Simulation summary

Cl substituting for Al at the Σ5 (310)[001] symmetric tilt grain boundary in L12 Al3Sc, one solute atom per 1.06 nm² by DFT (PBEsol) (remark: not checked against measurements) → segregation energy at the most stable site, relative to a substitutional site in bulk Al3Sc (negative = favorable segregation) -1.90 eV
scandium substituted for aluminum at the coincidence interface of Al3Sc(111) and oxygen-terminated alpha-quartz SiO2(0001), 3:4 surface-cell coincidence at 30° rotation, SiO2 strained by 1.7% and 1.7%, one antisite atom per 0.87 nm² by DFT (PBEsol) (remark: not checked against measurements; an idealized interface, with no sites tried inside the SiO2; the partner has distorted; a lower structure may exist) → segregation energy at the most stable site, relative to a substitutional site in bulk Al3Sc (negative = favorable segregation) -1.89 eV